DFT results

Within TM, a Li_In center in PtIn2 (Fm-3m, no. 225) (1 in 16) is found to have an electronic density of states near the Fermi level (within about 0.4 eV) of 0.387 states/eV per atom.
The (11-20) surface of Pb4CdSTe4 (R-3m) (4.4 Å film) was studied in DFT (PBEsol), where its ionization potential equals 4.90 eV.